First-principles data

When Mn<sub>3</sub>Cu<sub>3</sub>Se<sub>8</sub> in R-3m is calculated with PBEsol, the DOS within ~0.4 eV of E<sub>F</sub> is 0.571 states/eV per atom, the electron spin polarization in an energy window around E<sub>F</sub> is -10.27 % and the largest atomic spin magnetic moment is 2.598 Bohr magnetons.
We ran HISS on TaMn<sub>4</sub>Al<sub>3</sub> (110) in P4/mmm (4.2 Å thick layer) and found that its E<sub>vac</sub> − E<sub>F</sub> is 4.56 eV.
When Cu substituting for Ni in ScPd2Ni in P4/mmm (25% Cu) is calculated with r²SCAN, the DOS within ~0.4 eV of E<sub>F</sub> is 0.586 states/eV per atom, the electron spin polarization in an energy window around E<sub>F</sub> is -33.84 %, the total spin moment m<sub>s</sub> of the cell is 0.783 Bohr magnetons and the largest atomic spin magnetic moment is 0.340 Bohr magnetons.
When SrPd<sub>4</sub>Si<sub>2</sub> (001) in P4<sub>2</sub>/mnm (5.6 Å thick layer) is calculated with PBEsol, the surface energy is 1.46 J/m².
We ran PET-MAD-S 1.6 (machine-learned potential) on an Ir dopant on an Os site (Ir<sub>Os</sub>) in OsSbTe in P2<sub>1</sub>/c (site fraction 1/16) and found that its substitution energy E<sub>sub</sub> is -0.80 eV.
When TaW<sub>4</sub>Mo<sub>4</sub> (100) in I4/mmm (9.5 Å thick layer) is calculated with PET-OMat-S (machine-learned potential), the surface energy is 3.49 J/m².
When a Ni dopant on a Pt site (Ni<sub>Pt</sub>) (site 1 of 2) in Ti<sub>6</sub>Pt<sub>7</sub>Al<sub>16</sub> in Fm-3m (site fraction 1/7) is calculated with optB86b-vdW (remark: doubtful: it includes the strain energy of another functional's geometry), the substitution energy E<sub>sub</sub> is 1.00 eV.
We ran optB88-vdW on MgCrAlO<sub>4</sub> in Imma and found that its magnetic moment per atom is 0.43 μB per atom.
We ran r²SCAN on VO<sub>2</sub> (100) in I4/m (15.0 Å thick layer) and found that its surface energy is 0.55 J/m².
We ran SevenNet-l3i5 (machine-learned potential) on Pt<sub>5</sub>Al in C2/m and found that its frequency of the lowest Γ-point optical mode (negative values denote imaginary frequencies) is 32.43 cm⁻¹.
When Ni<sub>2</sub>Cu<sub>3</sub>Al<sub>3</sub> in P-62m is calculated with r²SCAN, the atomic volume is 12.3 Å3/atom.
When Ge3SiC4 in Cm is calculated with mBEEF (remark: doubtful: it includes the strain energy of another functional's geometry), the formation energy per atom is 0.67 eV atom⁻¹.
When the (10-10) surface of ScAgSe2 in P-3m1 (10.0 Å film) is calculated with LDA, the ionisation energy is 5.62 eV.
When hcp Hf (0001) in P6<sub>3</sub>/mmc (12.5 Å thick layer) is calculated with LDA, the DOS within ~0.2 eV of E<sub>F</sub> is 1.026 states/eV per atom.
When K<sub>2</sub>SrCd<sub>2</sub>O<sub>4</sub> (010) in C2/m (7.4 Å thick layer) is calculated with HSE06, the average nearest-neighbor distance ⟨d<sub>NN</sub>⟩ is 2.221 angstrom, the slab thickness between the outermost nuclei is 5.519 angstrom and the minimum nearest-neighbour distance is 1.995 angstrom.
When Ca<sub>4</sub>Mg in I4/m is calculated with HSE06, the DOS within ~0.4 eV of E<sub>F</sub> is 0.855 states/eV per atom.
When Mg<sub>5</sub>Ga<sub>2</sub> (001) in C2/c (9.1 Å thick layer) is calculated with HSE06, the E<sub>vac</sub> − E<sub>F</sub> is 3.73 eV.
When an Ir dopant on a Fe site (Ir<sub>Fe</sub>) in CuAl2-type FeSn<sub>2</sub> (site fraction 1/8) is calculated with PBEsol (remark: not the ground state), the DOS within ~0.4 eV of E<sub>F</sub> is 0.629 states/eV per atom, the electron spin polarization in an energy window around E<sub>F</sub> is -32.60 %, the total spin moment m<sub>s</sub> of the cell is 9.594 Bohr magnetons and the largest atomic spin magnetic moment is 1.724 Bohr magnetons.
We ran PBEsol on a neutral Y vacancy (V<sub>Y</sub>) (20-fold site) in Y<sub>3</sub>Ir<sub>7</sub>B<sub>2</sub> in C2/m (36-atom supercell, elemental reference states) and found that its ΔE<sub>f</sub> is 4.72 eV.
When HfSiC<sub>2</sub> (010) in Pmc2<sub>1</sub> (12.4 Å thick layer) is calculated with PBEsol, the electron affinity is 3.48 eV.
When Mn<sub>5</sub>Ni in P-62m is calculated with r²SCAN, the atomic volume is 10.3 Å3/atom.
We ran AM05 on a neutral B vacancy (V<sub>B</sub>) in ScIrCoB<sub>2</sub> in I-4m2 (25-atom supercell, elemental reference states) (remark: doubtful: it includes the strain energy of another functional's geometry) and found that its ΔE<sub>f</sub> is 2.63 eV.
We ran r²SCAN on Co<sub>6</sub>LiZnGa<sub>4</sub> in I4/mmm and found that its density is 8.616 g/cm³, its average nearest-neighbor distance ⟨d<sub>NN</sub>⟩ is 2.426 angstrom, its unit-cell edge length a is 4.015 angstrom, its c is 16.86 angstrom, its mean nearest-neighbour (NN) distance of zinc for a coordination number of 8 is 2.460 angstrom and its mean nearest-neighbour (NN) distance of lithium for a coordination number of 8 is 2.460 angstrom.
When Ac<sub>2</sub>SiBr<sub>2</sub> in P-3m1 is calculated with r²SCAN+D3(BJ), the atomic volume is 36.4 Å3/atom.
We ran OFR2 on a neutral Li interstitial (Li<sub>i</sub>) in SnSi<sub>5</sub> in Cmc2<sub>1</sub> (periodic cell with 36 atoms) and found that its DOS within ~0.4 eV of E<sub>F</sub> is 0.174 states/eV per atom.
When S substituting for Cl (site 3 of 3) in ReCl3 in R-3m (1 in 18) is calculated with SOGGA11, the computed ε(lowest unoccupied) − ε(highest occupied) is 0.370 eV.
When ordered In<sub>0.5</sub>Ga<sub>0.5</sub>As<sub>0.5</sub>Sb<sub>0.5</sub> in P222<sub>1</sub> is calculated with r²SCAN, the formation energy per atom is -0.28 eV atom⁻¹.
When a Si dopant on a Ga site (Si<sub>Ga</sub>) in ordered In<sub>0.5</sub>Ga<sub>0.5</sub>S in I4/mcm (site fraction 1/8) is calculated with SOGGA11 (remark: doubtful: it includes the strain energy of another functional's geometry), the substitution energy E<sub>sub</sub> is 0.64 eV.
When B2 PdCu is calculated with PBEsol+SOC, the DOS within ~0.4 eV of E<sub>F</sub> is 1.117 states/eV per atom.
We ran r²SCAN on HfCrP (001) in Pnma (7.5 Å thick layer) (remark: doubtful) and found that its E<sub>vac</sub> − E<sub>F</sub> is 4.00 eV.
When a Pd dopant on a Pt site (Pd<sub>Pt</sub>) in PtZn<sub>7</sub> in Fm-3m (with 25% palladium) is calculated with PBEsol, the DOS within ~0.4 eV of E<sub>F</sub> is 0.246 states/eV per atom.
When an atomically thin sheet of ZrSHBr is calculated with HLE17 (remark: doubtful), the electron affinity is 6.07 eV.